LDA run on InAl3B2As6 (space group P1), Ga substituting for Al (site 2 of 3), 1 in 6 (remark: doubtful: it includes the strain energy of another functional's geometry) finished: energy of substitution = 0.3 eV
PBEsol run on monoclinic Hg3ZnS4 (space group Cm, no. 8) finished: formation energy from the elements = -0.3 eV per atom
PBEsol run on monoclinic EuTiO3Cl (space group C2/m, no. 12) finished: min. internuclear distance = 1.838 Å
DD-RSH-CAM run on rhombohedral Sc2Zn3O6 (space group R3m, no. 160), neutral point defect Vac_Zn (site 2 of 3), 44-atom simulation cell (remark: doubtful) finished: theoretical largest spacing between adjacent energy levels near the Fermi level = 2.825 eV, theoretical energy of the lowest unoccupied state relative to the highest occupied state = 2.825 eV
HSE06 run on Sc3Cu3SiGe2 (space group P-62m), (10-10) surface, 11.1 Å film finished: electronic density of states near the Fermi level (within about 0.2 eV) = 0.161 states/eV per atom
PBEsol run on monoclinic Sn2GeSi2 (space group C2/m, no. 12) (remark: without LO-TO splitting) finished: highest optical phonon frequency at Γ = 461 1/cm
r²SCAN run on tetragonal MgTaPt2(110) surface (space group P4/mmm, no. 123), film 12.1 angstroms in thickness finished: average nearest-neighbor distance = 2.756 Å, distance between the top and bottom atomic planes of the slab = 10.92 Å, min. internuclear distance = 2.699 Å
PBEsol run on HfZr2S3Se3, neutral point defect Vac_Zr (site 2 of 2) in a sheet, 27-atom simulation cell (remark: doubtful) finished: valence band maximum below the vacuum level = 6.2 eV
N12-SX run on rhombohedral LaTlSSe(11-20) surface (space group R3m, no. 160), film 8.6 angstroms in thickness finished: theoretical smallest direct gap = 2.929 eV
HSE06 run on orthorhombic HfIn2(010) surface (space group Cmmm, no. 65), film 13.5 angstroms in thickness finished: electronic density of states near the Fermi level (within about 0.2 eV) = 0.302 states/eV per atom
vdW-DF2 run on Pb2CdSeTe2 (space group Imm2), (100) surface, 8.7 Å film (remark: doubtful: it includes the strain energy of another functional's geometry) finished: surface energy σ = 0.2 J m⁻²
HSE06 run on tetragonal TaPd5Al4(101) surface (space group P4/mmm, no. 123), film 11.6 angstroms in thickness (remark: doubtful: it includes the strain energy of another functional's geometry) finished: surface energy σ = 1.9 J m⁻²
r2SCAN+SOC run on B2 VRu (space group Pm-3m, no. 221), point defect Sr_V, sublattice concentration 1/16 (remark: doubtful: it includes the strain energy of another functional's geometry) finished: energy of substitution = 3.6 eV
r²SCAN run on Ca2Mg3Zn (space group P63/mmc) finished: lattice parameter a = 6.150 Å, cell length c = 9.411 Å, density = 2.354 g/cm³, average nearest-neighbor distance = 3.093 Å, min. internuclear distance = 2.927 Å
r²SCAN run on tetragonal La2NiPtPd4B (space group I4mm, no. 107) finished: theoretical band gap = 0.0 eV
MS0 run on Ba3Pd3Cu, (001) slab, around 15 Å in thickness, indices relative to the ordered structure's axes finished: electronic density of states near the Fermi level (within about 0.2 eV) = 0.307 states/eV per atom